{"compound": "MnIr4CuGa2", "space_group": "P4/mmm", "method": "r2SCAN meta-GGA", "ΔE_f [eV per atom]": -0.3}
{"compound": "SrAuZnGe2", "space_group": "I-4m2", "method": "r2SCAN meta-GGA", "ΔE_f [eV per atom]": -0.5}
{"compound": "Hf2ZrSi2", "space_group": "P4/mbm", "method": "r2SCAN meta-GGA", "ΔE_f [eV per atom]": -0.9}
{"compound": "Y4SnPSe2", "space_group": "P2/m", "method": "r2SCAN+rVV10", "ΔE_f [eV per atom]": -1.7}
{"compound": "Ba2CaSi2O6", "space_group": "R-3m", "method": "r2SCAN meta-GGA", "ΔE_f [eV per atom]": -3.0}
{"compound": "Ca3Pd7Cu2", "space_group": "R-3m", "method": "r2SCAN meta-GGA", "ΔE_f [eV per atom]": -0.6}
{"compound": "CaCuSn", "space_group": "Imm2", "method": "r2SCAN meta-GGA", "ΔE_f [eV per atom]": -0.5}
{"compound": "Cs2Ca2BiSb", "space_group": "P4mm", "method": "r2SCAN+rVV10", "ΔE_f [eV per atom]": -1.0}
{"compound": "NaLaMgH6", "space_group": "P3", "method": "r2SCAN meta-GGA", "ΔE_f [eV per atom]": -0.4}
{"compound": "BaSbF", "space_group": "P21/m", "method": "r2SCAN+rVV10", "ΔE_f [eV per atom]": -2.5}
{"compound": "CsLi2OsBr8", "space_group": "P-1", "method": "r2SCAN+rVV10", "ΔE_f [eV per atom]": -1.0}
{"compound": "Ba3Ir2Zn", "space_group": "P21/c", "method": "r2SCAN meta-GGA", "ΔE_f [eV per atom]": -0.3}
{"compound": "Ce2Zn3Ge6", "space_group": "Cmcm", "method": "r2SCAN meta-GGA", "ΔE_f [eV per atom]": -0.4}
{"compound": "Pd5AuZn4", "space_group": "P4/mmm", "method": "r2SCAN meta-GGA", "ΔE_f [eV per atom]": -0.5}
{"compound": "BaAu5Ga2", "space_group": "Pnma", "method": "r2SCAN meta-GGA", "ΔE_f [eV per atom]": -0.5}
{"compound": "C6H18N4O6", "space_group": "P21/c", "method": "r2SCAN+rVV10", "ΔE_f [eV per atom]": -0.3}
{"compound": "Au4InGe", "space_group": "C2/m", "method": "r2SCAN meta-GGA", "ΔE_f [eV per atom]": 0.0}
{"compound": "Ba3Pt2Sn7", "space_group": "Cmmm", "method": "r2SCAN meta-GGA", "ΔE_f [eV per atom]": -0.7}
{"compound": "Cs4LaAc3Te8", "space_group": "R-3m", "method": "r2SCAN+rVV10", "ΔE_f [eV per atom]": -1.8}
{"compound": "ScAgAuIn", "space_group": "F-43m", "method": "r2SCAN meta-GGA", "ΔE_f [eV per atom]": -0.5}
{"compound": "Ba3SrSn12", "space_group": "Pmm2", "method": "r2SCAN meta-GGA", "ΔE_f [eV per atom]": -0.5}
{"compound": "Sr2CePuO6", "space_group": "P21/c", "method": "r2SCAN+U", "ΔE_f [eV per atom]": -3.4}
{"compound": "Cd(NH3)2S", "space_group": "C2/c", "method": "r2SCAN+rVV10", "ΔE_f [eV per atom]": -0.4}
{"compound": "Bi2MnTiO6", "space_group": "R3", "method": "r2SCAN+U", "ΔE_f [eV per atom]": -2.1}
{"compound": "La2CuGa", "space_group": "Pmmn", "method": "r2SCAN meta-GGA", "ΔE_f [eV per atom]": -0.4}
{"compound": "Ca6GaSb2", "space_group": "P-62m", "method": "r2SCAN+rVV10", "ΔE_f [eV per atom]": -0.8}
{"compound": "ZrTiMo", "space_group": "Imma", "method": "r2SCAN meta-GGA", "ΔE_f [eV per atom]": -0.1}
{"compound": "NbTe2", "space_group": "P63/mmc", "method": "r2SCAN+rVV10", "ΔE_f [eV per atom]": -0.5}
{"compound": "Na3PaS4", "space_group": "Cmmm", "method": "r2SCAN meta-GGA", "ΔE_f [eV per atom]": -1.7}
{"compound": "YZrRuIr", "space_group": "P4mm", "method": "r2SCAN meta-GGA", "ΔE_f [eV per atom]": -0.8}
{"compound": "CeNb2VO8", "space_group": "Cmmm", "method": "r2SCAN+U", "ΔE_f [eV per atom]": -3.0}
{"compound": "YSc2Ag2", "space_group": "Cmcm", "method": "r2SCAN meta-GGA", "ΔE_f [eV per atom]": -0.2}